Computed values

Compound & Space group & System & Functional & Remark & Result \\
\hline
Mo$_{4}$Te$_{3}$SSe$_{4}$ & - & 2D slab & DFT-r2SCAN & doubtful & electron affinity 3.80 eV \\
ZnPtO$_{2}$ & P4/nmm & 2D slab, number of layers: 3 & DFT-PBE & - & hole mass (harmonic mean over directions) 1.372 m_e \\
SnZnCdO$_{4}$ & Imma & V$_\text{Zn}^{0}$, 28-atom host supercell, chemical potentials taken from the elemental phases & DFT-PBEsol & - & defect formation energy 5.49 eV \\
(010)-oriented Ge$_{2}$SiC$_{3}$ surface & Cm & 6.4-Å-thick slab & DFT-HSE06 & - & electron affinity 4.34 eV \\
TaBaNO$_{2}$ & P4/mmm & - & MACE-MPA-0 (machine-learned potential) & - & energy of formation -2.42 eV/atom \\
Ga$_{2}$In$_{3}$AlSe$_{4}$S$_{2}$ & Cm & - & PBE+D3(BJ) & - & hole mass (harmonic mean over directions) 0.286 m_e; energy of mixing from In2GaSe2S and Al2GaSe2S in the Cm structure -8.000 meV/atom \\
Sb$_{4}$SeS$_{3}$Te$_{2}$ & Pm & - & DFT (LDA) & - & energy of mixing from Sb2Se2Te and Sb2S2Te in the R3m structure -5.281 meV/atom \\
trigonal In2GaAlN4 & P3m1, #156 & - & HSE06@PBE & - & calculated band gap 1.54 eV \\
ε-Ti2N & P42/mnm & neutral N vacancy, 24-atom cell, N-rich & PET-MAD-S 1.6 (machine-learned potential) & - & defect formation energy 4.84 eV \\
LiNa$_{3}$S$_{4}$ & P$\bar{6}$m2 & - & vdW-DF & - & calculated band gap 1.34 eV \\
Ga$_{2}$SeS & R3m & 2D slab, number of layers: 3 & revPBE+D3(BJ) & doubtful & electron affinity 4.53 eV \\
ZrHf$_{2}$CN$_{2}$ & I4/mmm & - & DFT-r2SCAN & - & density of states within about 0.4 eV of the Fermi level 0.223 states/eV per atom \\